the β-Al1.25Ga0.75O3/β-AlGaO3 interface on a (−201) β-Al1.5Ga0.5O3 substrate was studied in a dielectric-dependent hybrid + spin-orbit coupling, where its band offset CBM(second layer) − CBM(first layer) equals -0.219 eV, its theoretical energy gap of the first layer equals 6.75 eV and its theoretical energy gap of the second layer equals 6.46 eV. AlAs0.8125Sb0.1875/Al0.6875Ga0.3125As0.6875Sb0.3125 on AlAs0.8125Sb0.1875(110) was studied in HSE06 + spin-orbit coupling, where its band offset CBM(second layer) − CBM(first layer) equals 0.171 eV, its band offset VBM(first layer) − VBM(second layer) equals -0.320 eV, its theoretical energy gap of the first layer equals 1.65 eV and its theoretical energy gap of the second layer equals 1.50 eV. the GaAs/In0.125Al0.375Ga0.5As0.4375P0.5625 interface on a (001) GaAs substrate was studied in HSE06 + spin-orbit coupling, where its band offset CBM(second layer) − CBM(first layer) equals 0.195 eV, its band offset VBM(first layer) − VBM(second layer) equals 0.418 eV, its theoretical energy gap of the first layer equals 1.30 eV and its theoretical energy gap of the second layer equals 1.92 eV. Within HSE06 + spin-orbit coupling, In0.125Ga0.875As/In0.0625Al0.25Ga0.6875P on GaAs(001) is found to have a band offset CBM(second layer) − CBM(first layer) of 0.172 eV, a band offset VBM(first layer) − VBM(second layer) of 0.509 eV, a theoretical energy gap of the first layer of 1.09 eV and a theoretical energy gap of the second layer of 1.77 eV. the GaAs/GaAs0.75P0.25 interface on a (001) GaAs substrate was studied in HSE06 + spin-orbit coupling, where its band offset CBM(second layer) − CBM(first layer) equals 0.135 eV, its band offset VBM(first layer) − VBM(second layer) equals 0.0672 eV, its theoretical energy gap of the first layer equals 1.30 eV and its theoretical energy gap of the second layer equals 1.51 eV. Within HSE06 + spin-orbit coupling, the In0.0625Al0.75Ga0.1875Sb/In0.25Ga0.75Sb interface on a (110) GaSb substrate is found to have a band offset CBM(second layer) − CBM(first layer) of -0.492 eV, a band offset VBM(first layer) − VBM(second layer) of -0.369 eV, a theoretical energy gap of the first layer of 1.29 eV and a theoretical energy gap of the second layer of 0.428 eV. Within HSE06 + spin-orbit coupling, the In0.6875Ga0.3125As0.4375P0.5625/In0.6875Al0.125Ga0.1875As0.1875P0.8125 interface on a (001) InP substrate is found to have a band offset CBM(second layer) − CBM(first layer) of 0.239 eV, a band offset VBM(first layer) − VBM(second layer) of 0.161 eV, a theoretical energy gap of the first layer of 0.994 eV and a theoretical energy gap of the second layer of 1.39 eV. the Al0.625Ga0.375As0.4375P0.5625/Al0.25Ga0.75As0.375P0.625 interface on a (001) GaAs substrate was studied in HSE06 + spin-orbit coupling, where its band offset CBM(second layer) − CBM(first layer) equals 0.125 eV, its band offset VBM(first layer) − VBM(second layer) equals -0.217 eV, its theoretical energy gap of the first layer equals 1.87 eV and its theoretical energy gap of the second layer equals 1.78 eV. Within HSE06 + spin-orbit coupling, the Si/Si0.125Ge0.78125Sn0.09375 interface on a (001) Si0.6875Ge0.3125 substrate is found to have a band offset CBM(second layer) − CBM(first layer) of 0.457 eV, a band offset VBM(first layer) − VBM(second layer) of -0.971 eV, a theoretical energy gap of the first layer of 0.918 eV and a theoretical energy gap of the second layer of 0.404 eV. the In0.125Ga0.875As/In0.125Al0.8125Ga0.0625As0.75Sb0.25 interface on a (001) GaAs substrate was studied in HSE06 + spin-orbit coupling, where its band offset CBM(second layer) − CBM(first layer) equals 0.248 eV, its band offset VBM(first layer) − VBM(second layer) equals 0.0123 eV, its theoretical energy gap of the first layer equals 1.09 eV and its theoretical energy gap of the second layer equals 1.35 eV. ZnO/Mg0.0625Cd0.125Zn0.8125O on ZnO(10−10) was studied in HSE06 + spin-orbit coupling, where its band offset CBM(second layer) − CBM(first layer) equals -0.193 eV, its theoretical energy gap of the first layer equals 2.47 eV and its theoretical energy gap of the second layer equals 2.25 eV. the MgS/MgS0.625Se0.375 interface on a (001) Hg0.3125Mg0.6875S substrate was studied in HSE06 + spin-orbit coupling, where its band offset CBM(second layer) − CBM(first layer) equals -0.0804 eV, its band offset VBM(first layer) − VBM(second layer) equals -0.442 eV, its theoretical energy gap of the first layer equals 4.44 eV and its theoretical energy gap of the second layer equals 3.92 eV. Within HSE06 + spin-orbit coupling, Si0.78125Ge0.21875/Ge on Si0.875Sn0.125(001) is found to have a band offset CBM(second layer) − CBM(first layer) of 0.525 eV, a band offset VBM(first layer) − VBM(second layer) of -0.617 eV, a theoretical energy gap of the first layer of 0.786 eV and a theoretical energy gap of the second layer of 0.694 eV. Within HSE06 + spin-orbit coupling, the AlP0.8125Sb0.1875/GaAs interface on a (110) GaAs substrate is found to have a band offset CBM(second layer) − CBM(first layer) of 0.149 eV, a band offset VBM(first layer) − VBM(second layer) of -0.439 eV, a theoretical energy gap of the first layer of 1.59 eV and a theoretical energy gap of the second layer of 1.30 eV. the GaSb/In0.625Ga0.375As0.875Sb0.125 interface on a (001) GaSb substrate was studied in HSE06 + spin-orbit coupling, where its band offset CBM(second layer) − CBM(first layer) equals -0.850 eV, its band offset VBM(first layer) − VBM(second layer) equals 0.366 eV, its theoretical energy gap of the first layer equals 0.589 eV and its theoretical energy gap of the second layer equals 0.106 eV. the Al0.125Ga0.875N/Al0.9375Ga0.0625N interface on a (0001) GaN substrate was studied in HSE06 + spin-orbit coupling, where its band offset CBM(second layer) − CBM(first layer) equals 1.09 eV, its theoretical energy gap of the first layer equals 3.47 eV and its theoretical energy gap of the second layer equals 4.93 eV. the In0.75Al0.25As/In0.25Al0.75As interface on a (001) InP substrate was studied in HSE06 + spin-orbit coupling, where its band offset CBM(second layer) − CBM(first layer) equals 0.629 eV, its band offset VBM(first layer) − VBM(second layer) equals 0.246 eV, its theoretical energy gap of the first layer equals 0.878 eV and its theoretical energy gap of the second layer equals 1.75 eV. Within HSE06 + spin-orbit coupling, the Al0.625Ga0.375As0.25Sb0.75/AlAs0.625Sb0.375 interface on a (110) InP substrate is found to have a band offset CBM(second layer) − CBM(first layer) of -0.00379 eV, a band offset VBM(first layer) − VBM(second layer) of 0.550 eV, a theoretical energy gap of the first layer of 1.02 eV and a theoretical energy gap of the second layer of 1.57 eV. MgSe/Cd0.4375Mg0.5625S0.8125Se0.1875 on Zn0.4375Mg0.5625Se(001) was studied in HSE06 + spin-orbit coupling, where its band offset CBM(second layer) − CBM(first layer) equals -0.604 eV, its band offset VBM(first layer) − VBM(second layer) equals 0.103 eV, its theoretical energy gap of the first layer equals 3.54 eV and its theoretical energy gap of the second layer equals 3.04 eV. In the lab, the interface of GaSb with AlSb shows a conduction band offset of 0.51 eV (in size, (100) face, AlSb on GaSb(100), photoemission) and a valence band offset of 0.4 eV (GaSb's edge is the higher, superlattice). AlSb/GaSb on In0.3125Ga0.6875Sb(110) was studied in HSE06 + spin-orbit coupling, where its band offset CBM(second layer) − CBM(first layer) equals -0.776 eV, its band offset VBM(first layer) − VBM(second layer) equals -0.497 eV, its theoretical energy gap of the first layer equals 1.49 eV and its theoretical energy gap of the second layer equals 0.215 eV. Within HSE06 + spin-orbit coupling, the Zn0.5Cd0.5Se/Cd0.625Mg0.375S0.6875Se0.1875Te0.125 interface on a (001) InP substrate is found to have a band offset CBM(second layer) − CBM(first layer) of 0.186 eV, a band offset VBM(first layer) − VBM(second layer) of 0.266 eV, a theoretical energy gap of the first layer of 1.75 eV and a theoretical energy gap of the second layer of 2.20 eV. Within HSE06 + spin-orbit coupling, the In0.4375Al0.5625As/Al0.75Ga0.25As interface on a (001) In0.125Al0.875As substrate is found to have a band offset CBM(second layer) − CBM(first layer) of 0.0765 eV, a band offset VBM(first layer) − VBM(second layer) of 0.164 eV, a theoretical energy gap of the first layer of 1.65 eV and a theoretical energy gap of the second layer of 1.89 eV. Mg0.125Zn0.875O/ZnO on GaN(0001) was studied in HSE06 + spin-orbit coupling, where its band offset CBM(second layer) − CBM(first layer) equals -0.162 eV, its theoretical energy gap of the first layer equals 2.73 eV and its theoretical energy gap of the second layer equals 2.46 eV. the K0.5Ag0.5NbO3/K0.5Ag0.5TaO3 interface on a (001) AgNbO3 substrate was studied in a dielectric-dependent hybrid + spin-orbit coupling (remark: this method failed a lab check: barrier for electrons), where its band offset CBM(second layer) − CBM(first layer) equals 0.664 eV. the Si0.6875Ge0.3125/Si interface on a (001) Si substrate was studied in HSE06 + spin-orbit coupling, where its band offset CBM(second layer) − CBM(first layer) equals -0.0993 eV, its band offset VBM(first layer) − VBM(second layer) equals 0.326 eV, its theoretical energy gap of the first layer equals 0.896 eV and its theoretical energy gap of the second layer equals 1.12 eV. Within HSE06 + spin-orbit coupling, the In0.5Ga0.5P/In0.6875Al0.3125P interface on a (001) GaAs substrate is found to have a band offset CBM(second layer) − CBM(first layer) of 0.122 eV, a band offset VBM(first layer) − VBM(second layer) of 0.0743 eV, a theoretical energy gap of the first layer of 1.94 eV and a theoretical energy gap of the second layer of 2.14 eV. Within HSE06 + spin-orbit coupling, AlAs0.3125Sb0.6875/AlAs0.6875Sb0.3125 on AlAs0.3125Sb0.6875(001) is found to have a band offset CBM(second layer) − CBM(first layer) of -0.262 eV, a band offset VBM(first layer) − VBM(second layer) of 0.134 eV, a theoretical energy gap of the first layer of 1.50 eV and a theoretical energy gap of the second layer of 1.37 eV. Within HSE06 + spin-orbit coupling, In0.5Ga0.5P/In0.625Al0.125Ga0.25As0.25P0.75 on GaAs(001) is found to have a band offset CBM(second layer) − CBM(first layer) of -0.148 eV, a band offset VBM(first layer) − VBM(second layer) of -0.173 eV, a theoretical energy gap of the first layer of 1.94 eV and a theoretical energy gap of the second layer of 1.62 eV. the In0.9375Al0.0625As0.875Sb0.125/In0.3125Al0.6875As0.6875Sb0.3125 interface on a (001) GaSb substrate was studied in HSE06 + spin-orbit coupling, where its band offset CBM(second layer) − CBM(first layer) equals 0.875 eV, its band offset VBM(first layer) − VBM(second layer) equals 0.0395 eV, its theoretical energy gap of the first layer equals 0.250 eV and its theoretical energy gap of the second layer equals 1.17 eV. the Zn0.75Mg0.25Se0.75Te0.25/MgS0.1875Se0.8125 interface on a (001) Hg0.0625Cd0.9375S substrate was studied in HSE06 + spin-orbit coupling, where its band offset CBM(second layer) − CBM(first layer) equals 0.345 eV, its band offset VBM(first layer) − VBM(second layer) equals 1.14 eV, its theoretical energy gap of the first layer equals 2.13 eV and its theoretical energy gap of the second layer equals 3.61 eV. the In0.4375Ga0.5625As/In0.125Al0.875As interface on a (001) In0.375Al0.625As substrate was studied in HSE06 + spin-orbit coupling, where its band offset CBM(second layer) − CBM(first layer) equals 0.654 eV, its band offset VBM(first layer) − VBM(second layer) equals 0.411 eV, its theoretical energy gap of the first layer equals 0.719 eV and its theoretical energy gap of the second layer equals 1.78 eV. Within HSE06 + spin-orbit coupling, the Al0.75Ga0.25As/Al0.0625Ga0.9375As interface on a (001) GaAs substrate is found to have a band offset CBM(second layer) − CBM(first layer) of -0.190 eV, a band offset VBM(first layer) − VBM(second layer) of -0.397 eV, a theoretical energy gap of the first layer of 1.96 eV and a theoretical energy gap of the second layer of 1.37 eV.